First-principles data

Q: What does PBEsol + non-self-consistent spin-orbit coupling on rescaled r²SCAN geometries give for a free-standing (10$\bar{1}$1) slab, 0.42 nm thick, of hexagonal rhenium (Re) [P6$_{3}$/mmc] (4 atomic layers thick, both Re surface layers 0.35 Å above the subsurface layer as cut, current in the [1$\bar{2}$10] direction at 300 K) (remark: not checked against measurements; very sensitive to the Fermi level)?
A: The ballistic electrical conductance per unit width with a rigid -0.2 eV shift of the Fermi level is 8.08 G₀/nm, the ballistic electrical conductance per unit width with a rigid -0.1 eV shift of the Fermi level is 7.78 G₀/nm, the ballistic electrical conductance per unit width with a rigid +0.1 eV shift of the Fermi level is 6.21 G₀/nm and the ballistic electrical conductance per unit width with a rigid +0.2 eV shift of the Fermi level is 7.75 G₀/nm.

Task: estimate the PBEsol on rescaled r²SCAN geometries result for a free-standing 0.75 nm thick (101) film of W2N [I41/amd] (12 atomic layers, both faces W-terminated and cut 0.94 Å above the next N/W layer, 300 K, current along [010]) (remark: not checked against measurements; functionals differ widely on its moments).
Answer: ballistic electrical conductance per unit width with a rigid -0.2 eV shift of the Fermi level 4.90 G₀/nm, ballistic electrical conductance per unit width with a rigid -0.1 eV shift of the Fermi level 4.90 G₀/nm, ballistic electrical conductance per unit width with a rigid +0.1 eV shift of the Fermi level 5.91 G₀/nm and ballistic electrical conductance per unit width with a rigid +0.2 eV shift of the Fermi level 3.71 G₀/nm

Task: estimate the RPBE on rescaled r²SCAN geometries result for a free-standing (110) slab, 4.09 nm thick, of tetragonal tungsten disilicide (WSi$_{2}$) [I4/mmm] (18 atomic layers thick, [1$\bar{1}$$\bar{1}$] transport direction, T = 300 K) (remark: not checked against measurements).
Answer: ballistic conductance divided by width (G$_{b}$/W) 12.2 G₀/nm, ballistic conductance per unit area 0.229 ×10¹⁵ S/m², ballistic G/A as a fraction of the bulk value 1.44 and electrical conductivity normalized to the bulk value for the same constant relaxation time 0.876

Q: What does RPBE on rescaled r²SCAN geometries give for a free-standing (100) slab, 1.06 nm thick, of cubic titanium nitride (TiN) [Fm$\bar{3}$m] (5 layers of atoms, upper face decorated with ordered hydrogen adatoms (5.6 nm⁻²), J ∥ [011], T = 300 K) (remark: not checked against measurements)?
A: The ballistic electrical conductance per unit width with a rigid -0.2 eV shift of the Fermi level is 13.1 G₀/nm, the ballistic electrical conductance per unit width with a rigid -0.1 eV shift of the Fermi level is 14.1 G₀/nm, the ballistic electrical conductance per unit width with a rigid +0.1 eV shift of the Fermi level is 16.5 G₀/nm and the ballistic electrical conductance per unit width with a rigid +0.2 eV shift of the Fermi level is 16.8 G₀/nm.

Q: What does PBEsol on rescaled r²SCAN geometries give for a free-standing (111) slab, 0.71 nm thick, of cubic gold (Au) [Fm$\bar{3}$m] (3 layers of atoms, upper face decorated with ordered hydrogen adatoms (6.8 nm⁻²), J ∥ [1$\bar{2}$1], T = 300 K) (remark: not checked against measurements)?
A: The ballistic electrical conductance per unit width with a rigid -0.2 eV shift of the Fermi level is 6.81 G₀/nm, the ballistic electrical conductance per unit width with a rigid -0.1 eV shift of the Fermi level is 7.38 G₀/nm, the ballistic electrical conductance per unit width with a rigid +0.1 eV shift of the Fermi level is 5.88 G₀/nm and the ballistic electrical conductance per unit width with a rigid +0.2 eV shift of the Fermi level is 5.84 G₀/nm.

Task: estimate the RPBE on rescaled r²SCAN geometries result for a free-standing 3.1 nm thick (0001) film of Al3Ir [P63/mmc] (24 atomic layers, both faces Al-terminated and cut 1.32 Å above the next Al/Ir layer, 300 K, current along [11-20]) (remark: not checked against measurements).
Answer: ballistic electrical conductance per unit width with a rigid -0.2 eV shift of the Fermi level 12.3 G₀/nm, ballistic electrical conductance per unit width with a rigid -0.1 eV shift of the Fermi level 12.3 G₀/nm, ballistic electrical conductance per unit width with a rigid +0.1 eV shift of the Fermi level 12.1 G₀/nm and ballistic electrical conductance per unit width with a rigid +0.2 eV shift of the Fermi level 11.7 G₀/nm

Task: estimate the r2SCAN meta-GGA result for a free-standing (11$\bar{2}$0) slab, 0.42 nm thick, of trigonal Al$_{3}$Pd$_{2}$ [P$\bar{3}$m1] (2 atomic layers thick, [0001] transport direction, T = 300 K) (remark: not checked against measurements).
Answer: ballistic electrical conductance per unit width with a rigid -0.2 eV shift of the Fermi level 5.26 G₀/nm, ballistic electrical conductance per unit width with a rigid -0.1 eV shift of the Fermi level 5.58 G₀/nm, ballistic electrical conductance per unit width with a rigid +0.1 eV shift of the Fermi level 4.70 G₀/nm and ballistic electrical conductance per unit width with a rigid +0.2 eV shift of the Fermi level 4.13 G₀/nm

Task: estimate the PBEsol on rescaled r²SCAN geometries result for a free-standing (010) slab, 0.93 nm thick, of orthorhombic rhodium silicide (RhSi) [Pnma] (6 atomic layers thick, [100] transport direction, T = 300 K) (remark: not checked against measurements).
Answer: ballistic conductance divided by width (G$_{b}$/W) 3.11 G₀/nm, ballistic conductance per unit area 0.261 ×10¹⁵ S/m², ballistic G/A as a fraction of the bulk value 2.18 and electrical conductivity normalized to the bulk value for the same constant relaxation time 3.71

Q: What does r2SCAN meta-GGA give for a free-standing 3.08 nm thick (111) film of Rh [Fm-3m] (14 atomic layers, with 8 H atoms/nm² adsorbed in an ordered layer on the top face, 300 K, current along [10-1]) (remark: not checked against measurements; magnetic here, unlike the bulk, perhaps spuriously; functionals differ widely on its moments)?
A: The ballistic electrical conductance per unit width with a rigid -0.2 eV shift of the Fermi level is 68.2 G₀/nm, the ballistic electrical conductance per unit width with a rigid -0.1 eV shift of the Fermi level is 67.3 G₀/nm, the ballistic electrical conductance per unit width with a rigid +0.1 eV shift of the Fermi level is 65.9 G₀/nm and the ballistic electrical conductance per unit width with a rigid +0.2 eV shift of the Fermi level is 65.6 G₀/nm.

Task: estimate the RPBE on rescaled r²SCAN geometries result for a free-standing (001) slab, 1.17 nm thick, of tetragonal tantalum arsenide (TaAs) [I4$_{1}$md] (asymmetric slab of 8 atomic layers, ordered H adlayer (8.4 atoms/nm²) on the Ta-terminated top surface, 300 K, transport along the higher-conductivity in-plane <100> direction) (remark: not checked against measurements).
Answer: ballistic conductance divided by width (G$_{b}$/W) 6.65 G₀/nm, ballistic conductance per unit area 0.435 ×10¹⁵ S/m², ballistic G/A as a fraction of the bulk value 10.8 and electrical conductivity normalized to the bulk value for the same constant relaxation time 8.39

Task: estimate the PBEsol + non-self-consistent spin-orbit coupling on rescaled r²SCAN geometries result for a free-standing (10$\bar{1}$0) slab, 0.37 nm thick, of hexagonal tantalum disilicide (TaSi$_{2}$) [P6$_{2}$22] (5-layer slab, Si-terminated on both sides, outermost Si–Si interlayer spacing 0.66 Å before relaxation, transport along [0001] at 300 K) (remark: not checked against measurements).
Answer: ballistic conductance divided by width (G$_{b}$/W) 2.06 G₀/nm, ballistic conductance per unit area 0.434 ×10¹⁵ S/m², ballistic G/A as a fraction of the bulk value 1.29 and electrical conductivity normalized to the bulk value for the same constant relaxation time 1.18

Task: estimate the RPBE on rescaled r²SCAN geometries result for a free-standing 0.65 nm thick (11-20) film of MoP [P-6m2] (4 atomic layers, with 5.6 Cl atoms/nm² adsorbed in an ordered layer on the top face, 300 K, current along [1-100]) (remark: not checked against measurements; functionals differ widely on its moments; the adsorbed atoms are so close that they probably repel and overlap).
Answer: ballistic conductance divided by width (G$_{b}$/W) 3.39 G₀/nm, ballistic conductance per unit area 0.403 ×10¹⁵ S/m², ballistic G/A as a fraction of the bulk value 0.676, electrical conductivity normalized to the bulk value for the same constant relaxation time 0.236, relative contribution of the higher-conductance spin channel to the ballistic conductance 52 % and fraction of the adsorbate-free film's ballistic conductance along the same lattice direction 1.11

Q: What does RPBE on rescaled r²SCAN geometries give for a free-standing (111) slab, 2.97 nm thick, of cubic osmium monosilicide (OsSi) [Pm$\bar{3}$m] (35 atomic layers, Si-terminated on both sides, T = 300 K, transport along [10$\bar{1}$]) (remark: not checked against measurements)?
A: The ballistic conductance divided by width (G$_{b}$/W) is 15.4 G₀/nm, the ballistic conductance per unit area is 0.397 ×10¹⁵ S/m², the ballistic G/A as a fraction of the bulk value is 0.826 and the electrical conductivity normalized to the bulk value for the same constant relaxation time is 0.563.

Task: estimate the PBEsol on rescaled r²SCAN geometries result for a free-standing (11$\bar{2}$0) slab, 1.43 nm thick, of trigonal Al$_{3}$Cu$_{2}$ [P$\bar{3}$m1] (7 atomic layers thick, [0001] transport direction, T = 300 K) (remark: not checked against measurements).
Answer: ballistic conductance divided by width (G$_{b}$/W) 9.03 G₀/nm, ballistic conductance per unit area 0.488 ×10¹⁵ S/m², ballistic G/A as a fraction of the bulk value 0.852 and electrical conductivity normalized to the bulk value for the same constant relaxation time 0.718

Q: What does PBEsol on rescaled r²SCAN geometries give for a free-standing (111) slab, 0.71 nm thick, of cubic silver (Ag) [Fm$\bar{3}$m] (3 layers of atoms, upper face decorated with ordered fluorine adatoms (6.9 nm⁻²), J ∥ [10$\bar{1}$], T = 300 K) (remark: not checked against measurements)?
A: The ballistic conductance divided by width (G$_{b}$/W) is 5.55 G₀/nm, the ballistic conductance per unit area is 0.612 ×10¹⁵ S/m², the ballistic G/A as a fraction of the bulk value is 0.662, the electrical conductivity normalized to the bulk value for the same constant relaxation time is 0.486 and the fraction of the adsorbate-free film's ballistic conductance along the same lattice direction is 0.620.

Task: estimate the PBEsol + non-self-consistent spin-orbit coupling on rescaled r²SCAN geometries result for a free-standing (112) slab, 0.68 nm thick, of tetragonal niobium arsenide (NbAs) [I4$_{1}$md] (6 atomic planes, asymmetric terminations, Nb-terminated upper surface with an ordered array of 3.2 N adatoms per nm², 300 K, current parallel to [11$\bar{1}$]) (remark: not checked against measurements; functionals differ widely on its moments).
Answer: ballistic conductance divided by width (G$_{b}$/W) 2.27 G₀/nm, ballistic conductance per unit area 0.261 ×10¹⁵ S/m², ballistic G/A as a fraction of the bulk value 9.12 and electrical conductivity normalized to the bulk value for the same constant relaxation time 5.26

Q: What does PBEsol + non-self-consistent spin-orbit coupling give for a free-standing (111) slab, 0.68 nm thick, of cubic platinum (Pt) [Fm$\bar{3}$m] (3 layers of atoms, upper face decorated with ordered hydrogen adatoms (7.5 nm⁻²), J ∥ [10$\bar{1}$], T = 300 K) (remark: not checked against measurements)?
A: The ballistic electrical conductance per unit width with a rigid -0.2 eV shift of the Fermi level is 10.6 G₀/nm, the ballistic electrical conductance per unit width with a rigid -0.1 eV shift of the Fermi level is 11.0 G₀/nm, the ballistic electrical conductance per unit width with a rigid +0.1 eV shift of the Fermi level is 11.5 G₀/nm and the ballistic electrical conductance per unit width with a rigid +0.2 eV shift of the Fermi level is 9.57 G₀/nm.

Task: estimate the PBEsol on rescaled r²SCAN geometries result for a free-standing 0.45 nm thick (10-11) film of Ti [P63/mmc] (4 atomic layers, both faces Ti-terminated and cut 0.37 Å above the next layer, 300 K, current along [1-210]) (remark: not checked against measurements; very sensitive to the Fermi level).
Answer: ballistic conductance divided by width (G$_{b}$/W) 1.49 G₀/nm, ballistic conductance per unit area 0.263 ×10¹⁵ S/m², ballistic G/A as a fraction of the bulk value 0.403, electrical conductivity normalized to the bulk value for the same constant relaxation time 0.257 and relative contribution of the higher-conductance spin channel to the ballistic conductance 50 %

Task: estimate the r2SCAN meta-GGA result for a free-standing (112) slab, 0.2 nm thick, of tetragonal diplatinum silicide (Pt$_{2}$Si) [I4/mmm] (conduction along [11$\bar{1}$] at 300 K, thickness of 1 atomic plane) (remark: not checked against measurements).
Answer: ballistic conductance divided by width (G$_{b}$/W) 2.70 G₀/nm, ballistic conductance per unit area 1.03 ×10¹⁵ S/m², ballistic G/A as a fraction of the bulk value 1.28 and electrical conductivity normalized to the bulk value for the same constant relaxation time 1.25

Task: estimate the RPBE on rescaled r²SCAN geometries result for a free-standing (110) slab, 1.87 nm thick, of cubic tantalum nitride (TaN) [Fm$\bar{3}$m] (12 atomic layers thick, [1$\bar{1}$0] transport direction, T = 300 K) (remark: not checked against measurements).
Answer: ballistic conductance divided by width (G$_{b}$/W) 12.5 G₀/nm, ballistic conductance per unit area 0.513 ×10¹⁵ S/m², ballistic G/A as a fraction of the bulk value 0.318, electrical conductivity normalized to the bulk value for the same constant relaxation time 0.164 and percentage of ballistic conductance carried by majority-spin electrons 53 %

Q: What does RPBE on rescaled r²SCAN geometries give for a free-standing (110) slab, 1.3 nm thick, of cubic scandium trialuminide (Al$_{3}$Sc) [Pm$\bar{3}$m] (9 atomic planes, Al termination on each side, ordered O adsorption on the top surface at 4.2 atoms nm⁻², [1$\bar{1}$0] transport at 300 K) (remark: not checked against measurements)?
A: The ballistic electrical conductance per unit width with a rigid -0.2 eV shift of the Fermi level is 5.01 G₀/nm, the ballistic electrical conductance per unit width with a rigid -0.1 eV shift of the Fermi level is 5.94 G₀/nm, the ballistic electrical conductance per unit width with a rigid +0.1 eV shift of the Fermi level is 5.18 G₀/nm and the ballistic electrical conductance per unit width with a rigid +0.2 eV shift of the Fermi level is 4.87 G₀/nm.

Q: What does r2SCAN meta-GGA give for a free-standing (010) slab, 0.62 nm thick, of orthorhombic titanium disilicide (TiSi$_{2}$) [Fddd] (a < b < c, 9 atomic layers thick, both surfaces Si-terminated and cut 0.72 Å above the next Ti layer, ordered H adlayer of 4.9 atoms/nm² on the top surface, transport along [10$\bar{1}$] at 300 K) (remark: not checked against measurements)?
A: The ballistic conductance divided by width (G$_{b}$/W) is 2.59 G₀/nm, the ballistic conductance per unit area is 0.325 ×10¹⁵ S/m², the ballistic G/A as a fraction of the bulk value is 0.558, the electrical conductivity normalized to the bulk value for the same constant relaxation time is 0.262 and the fraction of the adsorbate-free film's ballistic conductance along the same lattice direction is 0.700.

Q: What does PBEsol on rescaled r²SCAN geometries give for a free-standing (01$\bar{1}$2) slab, 1.48 nm thick, of trigonal Al$_{3}$Pt$_{2}$ [P$\bar{3}$m1] (21 atomic layers thick, [01$\bar{1}$$\bar{1}$] transport direction, T = 300 K) (remark: not checked against measurements)?
A: The ballistic conductance divided by width (G$_{b}$/W) is 5.88 G₀/nm, the ballistic conductance per unit area is 0.308 ×10¹⁵ S/m², the ballistic G/A as a fraction of the bulk value is 0.690 and the electrical conductivity normalized to the bulk value for the same constant relaxation time is 0.362.

Task: estimate the PBEsol + non-self-consistent spin-orbit coupling on rescaled r²SCAN geometries result for a free-standing (101) slab, 0.44 nm thick, of tetragonal zirconium trialuminide (Al$_{3}$Zr) [I4/mmm] (D0_23 structure, 9-layer slab, both surfaces Al-terminated, cut plane 0.49 Å above the next Al layer, T = 300 K, current along [010]) (remark: not checked against measurements; the relaxation wasn't fully converged; functionals differ widely on its moments).
Answer: ballistic conductance divided by width (G$_{b}$/W) 3.30 G₀/nm, ballistic conductance per unit area 0.585 ×10¹⁵ S/m², ballistic G/A as a fraction of the bulk value 1.32 and electrical conductivity normalized to the bulk value for the same constant relaxation time 0.501